bare NiSi(010), in the setting Pnma, whose b is the shortest axis, C atom (bonded to 3 H and O) of intact adsorbed MeOH, coverage 0.89 per nm² by RPBE ΔSCF on r²SCAN+rVV10 geometries (remark: its lab check passed, but had no case like this; the thin slab distorts; the surface is metastable, as it has a lower form) → core-level C 1s binding energy (from the Fermi level, calibrated to one measured line) 286.94 eV
adsorbate-free Ir(111), C atom (bonded to H and 2 C, and to Ir of the surface) of intact adsorbed (1,3-cyclohexadiene)(methylcyclopentadienyl)iridium, adsorption density 0.98 nm⁻² by PBEsol ΔSCF on r²SCAN+rVV10 geometries (remark: its lab check passed, but had no case like this; partly dissociated, with a bond stretched by over 18%) → core-level C 1s binding energy (from the Fermi level, calibrated to one measured line) 284.00 eV
amorphous SiO2 with 4.1 OH groups/nm², C atom (in a molecule with no bond to the surface; bonded to H, C and 2 Co) of intact adsorbed dicobalt hexacarbonyl tert-butylacetylene, adsorption density 0.69 nm⁻² by HSE06 ΔSCF on r²SCAN+rVV10 geometries (remark: its lab check passed, but had no case like this; one small patch, and a learned potential made the glass; the surface is metastable, as it has a lower form) → core-level C 1s binding energy (from the vacuum level of the adsorbate-free surface, calibrated to one measured line) 289.51 eV
gaseous (ethyldimethylamine)trihydridoaluminium (AlH3(NEtMe2)), C atom (bonded to 3 H and C), isolated molecular species by r²SCAN ΔSCF on r²SCAN+rVV10 geometries (remark: its lab check passed, but lacked some of these elements) → core-level C 1s binding energy (from the vacuum level, calibrated to one measured line) 290.97 eV, core-level C 1s binding-energy shift (relative to C bonded to 4 H in gaseous CH4) 0.13 eV, initial-state part of the C 1s shift (relative to C bonded to 4 H in gaseous CH4) 0.78 eV, final-state (screening) part of the C 1s shift (relative to C bonded to 4 H in gaseous CH4) -0.65 eV
bare Ta(110), C atom (in C8H10O2Ru; bonded to O and Ru, and to 3 Ta of the surface; one of 2 alike) of the adsorbed product of the step Ru(dmbd)(CO)3 → Ru(dmbd)(CO)2* + CO* (dmbd = 2,3-dimethylbutadiene), coverage 0.81 per nm² by r²SCAN ΔSCF on r²SCAN+rVV10 geometries (remark: its lab check passed, but had no case like this; the product may have lower forms) → core-level C 1s binding energy (from the Fermi level, calibrated to one measured line) 284.34 eV
bare CoSi2(111), ending in a Si-Co-Si trilayer, C atom (bonded to 3 H and N; one of 4 alike) of intact adsorbed SiH2(NMe2)2, coverage 0.91 per nm² by RPBE ΔSCF on r²SCAN+rVV10 geometries (remark: its lab check passed, but had no case like this; partly dissociated, with a bond stretched by over 18%) → core-level C 1s binding energy (from the Fermi level, calibrated to one measured line) 285.28 eV
clean amorphous InGaZnO4 surface, C atom (bonded to H, 2 C and Co; one of 5 alike) of intact adsorbed CoCp(CO)2, adsorption density 0.86 nm⁻² by r²SCAN ΔSCF on r²SCAN+rVV10 geometries (remark: its lab check passed, but had no case like this; one small patch, and a learned potential made the glass; a bond of the surface opens) → core-level C 1s binding energy (from the vacuum level of the adsorbate-free surface, calibrated to one measured line) 290.87 eV
Mo(110), with half a layer of O in threefold hollows (2×1), C atom (bonded to 3 F and C) of intact adsorbed CF3COOH, coverage 0.89 per nm² by PBEsol ΔSCF on r²SCAN+rVV10 geometries (remark: its lab check passed, but had no case like this; at best metastable, as a reacted form is lower) → core-level C 1s binding energy (from the Fermi level, calibrated to one measured line) 292.06 eV
bare C54-TiSi2(001), C atom (in C2H6N; bonded to 3 H and N; one of 2 alike) of reacted Ta(NMe2)5 (split into C8H24N4Ta (on Si and Ti) and C2H6N (on Ti)), coverage 0.64 per nm² by r²SCAN ΔSCF on r²SCAN+rVV10 geometries (remark: its lab check passed, but had no case like this; the thin slab distorts; the surface is metastable, as it has a lower form; other products may be lower) → core-level C 1s binding energy (from the Fermi level, calibrated to one measured line) 285.48 eV
AlN(0001), with NH2 on three in four of the top Al atoms and NH3 on the rest, C atom (bonded to 3 H and Ga; one of 3 alike) of intact adsorbed GaMe3, coverage 1.00 per nm² by HSE06 ΔSCF on r²SCAN+rVV10 geometries (remark: its lab check passed, but had no case like this; the slab has an unscreened polarization field; the slab's own field lowers the top's lines by roughly 0.55 eV against the substrate's) → core-level C 1s binding energy (from the vacuum level of the adsorbate-free surface, calibrated to one measured line) 287.47 eV
adsorbate-free Al(111), C atom (bonded to H, N and C; one of 2 alike) of intact adsorbed pyridine, adsorption density 0.91 nm⁻² by PBEsol ΔSCF on r²SCAN+rVV10 geometries (remark: its lab check passed, but had no case like this) → core-level C 1s binding energy (from the Fermi level, calibrated to one measured line) 285.36 eV
bare Ru(0001), C atom (in C2H6Ga; bonded to 3 H and Ga; one of 2 alike) of the adsorbed product of the step GaMe3 → GaMe2* + Me*, coverage 0.99 per nm² by PBEsol ΔSCF on r²SCAN+rVV10 geometries (remark: its lab check passed, but had no case like this; the product may have lower forms) → core-level C 1s binding energy (from the Fermi level, calibrated to one measured line) 283.11 eV